Computed values

formula; space group; system; functional; remark; result
Pd2PtCu; P4/mmm; -; EAM (force field); -; bulk modulus 179 GPa
La2PtPdP2; P-6m2; +2% biaxial strain in the (0001) plane; PET-OMat-S (machine-learned potential); -; lowest optical phonon at the zone centre (negative if imaginary) 70.13 cm⁻¹
Ba2ZrGeO6; Fm-3m; -; LDA; -; theoretical smallest direct gap 4.095 eV
ReRhCoSi; F-43m; -; LDA; -; "density of states within about 0.2 eV of the Fermi level 1.546 states/eV per atom; mean Fermi velocity 2.003 10⁵ m/s; spin polarisation near the Fermi level -37.45 %; largest spin moment on one atom 0.994 μB"
PbHg4Te5; Imm2; -; r2SCAN; without LO-TO splitting; highest zone-center phonon frequency 133 cm-1
YIrSi3; I4mm; -; OFR2; -; density of states within about 0.2 eV of the Fermi level 0.271 states/eV per atom
CuSi; Immm; at 10 GPa; r2SCAN; -; lowest optical phonon at the zone centre (negative if imaginary) 104.2 cm⁻¹
LiZrIrPb; F-43m; -; PET-OMat-S (machine-learned potential); -; "shear modulus (Hill average) 56.07 GPa; Young's modulus (Hill average) 146.2 GPa; elastic constant C11 169.9 GPa; elastic constant C12 101.3 GPa; elastic constant C44 77.94 GPa; Poisson's ratio (Hill average) 0.304"
YGa2Ge2; P-3m1; on the lattice of YAl2Ge2; MS2; -; density of states within about 0.2 eV of the Fermi level 0.348 states/eV per atom
L12 TaRh3; Pm-3m; +6.75% shear strain between [110] and [001]; r2SCAN; -; "density of states within about 0.2 eV of the Fermi level 0.506 states/eV per atom; mean Fermi velocity 5.474 10⁵ m/s; energy relative to the unstrained cell 42.24 meV/atom; shear stress 13.80 GPa"
Fr2K2OBrCl; I4mm; -; HSE06; -; "highest zone-centre vibration of the computed cell 245.9 cm⁻¹; energy of mixing from Fr2K2OBr2 and Fr2K2OCl2 in the I4/mmm structure 1.295 meV/atom"
AuAlSe2; I-42d; -; DD-PBE0; -; theoretical band gap 0.91 eV